First-principles data

RbK2Bi (space group P-6m2) / r²SCAN+rVV10 / Vzz at the Rb nucleus -2.03 ×10²¹ V/m² / Rb quadrupolar asymmetry parameter ηQ 0.00 / modulus of the rubidium nuclear quadrupole coupling e²Qq/h 6.54 MHz / frequency of the uppermost Rb NQR line 3.27 MHz